Computed values

Formula & Method & Hirshfeld charge of Pt in the first product [e] & new C–Cl bond length in the second product [Å] & Mayer bond order between the newly bonded C and Cl atoms in the second product & C Hirshfeld charge (product 2) [e] \\
\hline
abstraction PtCl2(CO)2(g) + CH3(g) → PtCl(CO)2(g) + CH3Cl(g) & ωB97X-D3(BJ) & 0.23 & 1.77 & 0.97 & -0.08 \\